Calculated properties

We ran r²SCAN on Ti3SnO8 (space group P2) and found that its rms displacement along one axis at 298 K (Ti) is 0.064 Å, its rms displacement along one axis at 298 K (Sn) is 0.057 Å and its rms displacement along one axis at 298 K (O) is 0.071 Å. When Ni3Cu (space group P4/mmm) is calculated with r²SCAN, the rms displacement along one axis at 298 K (Ni) is 0.066 Å and the rms displacement along one axis at 298 K (Cu) is 0.069 Å.